Computed values

At the GGA-PBEsol level, Sc2Zn (space group I4/mmm, no. 139) (constrained to the Sc2Ag lattice) shows a near-Fermi-level density of states (DOS, window half-width ≈ 0.2 eV) of 1.443 states/eV per atom and an average band velocity magnitude at EF of 1.882 10⁵ m/s.
According to MACE-MPA-0 (machine-learned potential), ZnSiPBi (space group Cc, no. 9) has a heat of formation of 0.0 eV per atom.
At the HSE level, U4B3C5 (space group Pmm2, no. 25) (uniaxially strained by +2.4% along [100]) shows a near-Fermi-level density of states (DOS, window half-width ≈ 0.4 eV) of 0.672 states/eV per atom.
At the r²SCAN level, SnCdSe2 (space group P4/mmm, no. 123) shows a density of 6.452 g/cm³, a ⟨dNN⟩ of 2.924 angstrom, a unit cell dimension a of 4.138 angstrom, a lattice constant c of 5.849 angstrom and an average Cd-site bond length (6 nearest neighbors) of 2.925 angstrom.
Experiment gives unstrained Al4CO4 (orthorhombic) a refractive index of 2.01 (at 589 nm, greatest principal value). At the evGW0@r2SCAN level, Al4CO4 (space group Cmc21, no. 36) (+4.5% shear deformation between [010] and [100]) shows an energy at which optical absorption first reaches 10 per micrometre of 7.158 eV, a 589 nm reflectivity of 6.579 %, an index of refraction at 589 nm of 1.690, a k (589 nm) of 0.000, an index of refraction at 193 nm of 1.986 and a k (193 nm) of 0.005.
At the PBEsol+DMFT level, Heusler-type Mn3Si (+1% (001) biaxial strain, out-of-plane dimension fixed) shows a highest long-lived on-site d-electron moment in the paramagnetic (PM) phase of 2.283 μB and a largest equal-time local magnetic moment of any d shell of 2.742 μB.
According to GGA-PBEsol, Ti2Mo5Co (space group Pmmm, no. 47) has a near-Fermi-level density of states (DOS, window half-width ≈ 0.2 eV) of 0.784 states/eV per atom, a spin polarization around the Fermi energy of 10.60 %, an isotropic shear modulus μ (Hill approximation) of 90.29 GPa, a VRH Young's modulus of 239.6 GPa, a maximum site-projected spin moment of 0.852 μB and a Poisson's ratio (Voigt–Reuss–Hill average) of 0.327.
At the SevenNet-l3i5 (machine-learned potential) level, Cs2MoBr5I (space group I4mm, no. 107) shows a softest optical mode frequency at q = 0 (negative if unstable) of 25.99 1/cm.
At the r²SCAN level, Co4NiPt4Cu (space group Cm, no. 8) (at 6 GPa) shows a near-Fermi-level density of states (DOS, window half-width ≈ 0.2 eV) of 0.805 states/eV per atom, a spin polarization around the Fermi energy of -60.29 % and a maximum site-projected spin moment of 2.127 μB.
According to r²SCAN, Mg2SnSiAs4 (space group I-4, no. 82) has a directionally averaged hole effective mass (harmonic mean) of 0.298 mₑ and a median optical transition energy of 4.188 eV.
At the HSE level, La2Fe2CoPtB4 (space group C222, no. 21) shows a near-Fermi-level density of states (DOS, window half-width ≈ 0.2 eV) of 0.271 states/eV per atom.
According to HISS, Hf5TiRh8In2 (space group P2/m, no. 10) (biaxially strained by -1.2% in the (100) plane) has a near-Fermi-level density of states (DOS, window half-width ≈ 0.4 eV) of 0.458 states/eV per atom.
At the r²SCAN level, In3Al2N2P3 (space group R3m, no. 160) (biaxially strained by -3% in the (0001) plane) shows an E_strain of 23.05 meV/atom and an avg. in-plane stress (+ = tension) of -6.500 GPa.
According to WC, MnGa2 (space group I4/mmm) has a magnetic moment per atom of 0.3 μB per atom.
At the GGA-PBEsol level, MnIr2Sn4 (space group R-3m, no. 166) (remark: not the ground state) shows a softest optical mode frequency at q = 0 (negative if unstable) of 41.08 1/cm.
At the GGA-PBEsol level, CsCdBiBr6 (space group P312) (remark: doubtful) shows a CBM effective mass of 0.90 mₑ.